a-Si$_3$N$_4$ with 4.3 NH$_2$ sites/nm² and 4.3 NH sites/nm², band of the bend of NH bonded to two Si (the highest in wavenumber of 3 such; one mode per cell), cell area 1.2 nm²; PBEsol (remark: such values missed their lab check in r2SCAN+rVV10; one small patch, and a learned potential made the glass); band position (harmonic approximation) 1138 cm-1
pristine Ge(001)(2×1), band of the Si-Si stretch of SiH3 bonded to Si (one mode per cell) at the reacting site after the step Si2H6(g) → Si2H5* + H* (at neighbouring atoms of two dimers in one row (bare Ge and bare Ge)), cell area 2.6 nm²; r²SCAN+rVV10 (remark: the product may have lower forms); band position (harmonic approximation) 434 cm-1
otherwise hydrogen-saturated 2×1 silicon (001) surface, band of the Ge-Si stretch of SiH3 bonded to Ge (2 modes per cell) at the reacting site after the step Si2H6(g) → SiH3* + SiH3* (at the two atoms of one dimer (bare Ge and bare Ge)), cell area 2.4 nm²; rev-vdW-DF2 (remark: the product may have lower forms); intensity-weighted mean harmonic frequency 336 cm-1
amorphous SiO2 with 4.1 OH per nm², band of the bend of OH bonded to Si (the highest in wavenumber of 4 such; one mode per cell) at the reacting site before the step O-H* + HfCl4 → O-HfCl3* + HCl, 1.5 nm² cell; PBEsol (remark: such values missed their lab check in r2SCAN+rVV10; one small patch, and a learned potential made the glass); band position (harmonic approximation) 1122 cm-1
monoclinic hafnia (P2$_1$/c), silicon–oxygen defect pair (Si$_{Hf}$–O$_{i}$), charge +1, at a 3-fold site of O, C1 symmetry, local vibrational mode: the only one, mainly a stretch of O-O; HSE06 at r²SCAN's lattice (remark: its lab check passed, but had no case like this); harmonic wavenumber ν̃ 1236 cm-1
rutile stannic oxide (P4$_2$/mnm), vacancy–hydrogen defect pair (Vac$_{Sn}$–H$_{i}$), charge -3, C1 but nearly Cs symmetry, local vibrational mode: the highest of 3 found about its light atoms, mainly a stretch of O-H; r²SCAN (remark: further local modes may be missing); harmonic wavenumber ν̃ 3498 cm-1; harmonic vibrational frequency of the deuterated defect (H → D) 2547 cm-1; harmonic wavenumber after ¹⁶O → ¹⁸O isotopic substitution of one oxygen atom 0.98 Å from the defect's hydrogen 3487 cm-1
(2×1)-reconstructed Si$_{0.5}$Ge$_{0.5}$(100) surface with each dimer atom capped by a single H, band of the Ge-H stretch of GeH bonded to Ge and two Si (2 modes per cell), cell area 1.2 nm²; PBEsol (remark: one random arrangement of the alloy); intensity-weighted mean harmonic frequency 2005 cm-1
hydroxylated α-Al$_2$O$_3$(0001) surface with 15.3 bridging OH groups per nm², band of the symmetric Al-O stretch of O bonded to two Al and Hf (mixed with the Hf-O stretch of O bonded to two Al and Hf; skeletal bend at Al bonded to six O; one mode per cell) at the reacting site after the step O-H* + Hf(OMe)4 → O-Hf(OMe)3* + MeOH, cell area 1.4 nm²; r²SCAN+rVV10 (remark: such values missed their lab check in r2SCAN+rVV10; the product may have lower forms; less sure, as it couples to atoms that were held); band position (harmonic approximation) 769 cm-1
clean Ru(0001), band of the skeletal bend at N bonded to two C and two Ru (mixed with the rock of CH3 bonded to N; symmetric Ru-N stretch of N bonded to two C and two Ru; the highest in wavenumber of 3 such; one mode per cell) at the reacting site before the step NMe2* + H* → HNMe2 (earlier: HNMe2 dissociates at a bond to H), cell area 1.0 nm²; r²SCAN+rVV10 (remark: such values missed their lab check in r2SCAN+rVV10); band position (harmonic approximation) 517 cm-1; harmonic wavenumber ν̃ of the deuterated analogue (D instead of H) 442 cm-1
TiN(111), with a full layer of NH in the places of the next N, band of the antisymmetric Ti-N stretch of NH bonded to three Ti (mixed with the skeletal bend at NH bonded to three Ti; 6 modes per cell), 0.9 nm² cell; PBEsol (remark: such values missed their lab check in r2SCAN+rVV10; an idealized termination; less sure, as it couples to atoms that were held); intensity-weighted mean harmonic frequency 392 cm-1
4H-silicon carbide (P6$_3$mc), phosphorus–nitrogen defect pair (P$_{Si}$–N$_{i}$), 4H polytype, charge 0, Cs symmetry, local vibrational mode: the 3rd highest of 3, mostly of atoms other than the defect's N and P, in a phonon gap; r²SCAN (remark: its lab check passed, but had no case like this); harmonic wavenumber ν̃ 670 cm-1; ω$_{harm}$ (one ¹²C → ¹³C, 1.82 Å from defect P) 661 cm-1
tungstenite (tungsten disulphide) (P6$_3$/mmc), hydrogen interstitial (H$_{i}$), 2H polytype, at the measured lattice, charge -1, Cs symmetry, local vibrational mode: the highest of 4, mainly a stretch of S-H; PBEsol (remark: rough, as the stretch pulls hard on its neighbours); harmonic wavenumber ν̃ 1120 cm-1
HfZrO4 (Pc), C on O's site next to Mg on Hf's site, polar orthorhombic phase, Hf and Zr in alternate (001) planes, charge +2, at a 3-fold site of O, C1 symmetry, local vibrational mode: the highest of 3, mainly a stretch of O-C; HSE06 at r²SCAN's lattice (remark: its lab check passed, but had no case like this); harmonic wavenumber ν̃ 1384 cm-1
2H-aluminum nitride, hydrogen–nitrogen defect pair (H$_{i}$–N$_{i}$), charge 0, C1 symmetry, local vibrational mode: the 2nd highest of 4, a bend or wag of H across its bond to N; RPBE at r²SCAN's lattice; harmonic wavenumber ν̃ 1449 cm-1
monoclinic zirconium dioxide (P2$_1$/c), hafnium–hydrogen defect pair (Hf$_{Zr}$–H$_{i}$), charge -1, C1 symmetry, local vibrational mode: the 2nd highest of 3; RPBE at r²SCAN's lattice; harmonic wavenumber ν̃ 1327 cm-1
hydroxylated wurtzite ZnO(0001), with 5.6 bridging OH per nm², gain peak (mostly the antisymmetric deformation of CH3 bonded to Si) in the infrared difference spectrum (after less before, reacting groups only, field normal to the surface, 20 cm-1 line width) of the step O-H* + SiMe3(NMe2) → O-SiMe3* + HNMe2, 1.1 nm² cell; r²SCAN+rVV10 (remark: such values missed their lab check in r2SCAN+rVV10; the slab has an unscreened polarization field; the product may have lower forms); band position (harmonic approximation) 1463 cm-1